Calculated properties

Compound; Space group; Method; Computed bandgap energy [eV]
V2WMo2; R-3m, #166; HSE06 hybrid DFT; 0.00